rutile SnO2 (P42/mnm), Sb on Sn's site next to Zn on Sn's site, charge 0, spin 1/2, about Cs symmetry, nucleus: Sn with 6 O at 2.06 to 2.08 Å, 4.8 Å from the atom with the most spin, mean of 2 alike
functional: HSE06
remark: the isotropic part lacks core polarization
A(¹¹⁹Sn) principal value (smallest in magnitude): 10.6 MHz
¹¹⁹Sn HFC tensor principal value (second largest in magnitude): 12.9 MHz
A(¹¹⁹Sn) principal value (largest in magnitude): 13.0 MHz